First-principles data

According to PBE, orthorhombic HfVAl5Si (Pmm2) has a ρ of 5.23 g/cm^3, a formation energy ΔE_cp relative to the most competing phases of 49 meV per atom, an E_coh per atom of 4.50 eV atom⁻¹ and a DOS at the Fermi level of 0.30 per eV per atom.
According to r²SCAN+rVV10, monoclinic LaOBr3 (P21) has a volume per atom of 26 A^3/atom.